First-principles data

- 4H-SiC, S–vacancy defect pair (S_C–V_Si), 4H polytype, charge +1, spin 3/2, on the hexagonal site of Si and the quasi-cubic site of C, about Cs symmetry, nucleus: Si with 4 C at 1.85 to 1.89 Å, 1.85 Å from the atom with the most spin, mean of 2 alike: r2SCAN on HSE06 geometries (remark: a state with opposed spins is lower; the ground state is unsure; the isotropic part lacks core polarization) A_iso(²⁹Si) 10.9 MHz, silicon-29 dipolar hyperfine coupling constant (A∥ − A_iso)/2 0.15 MHz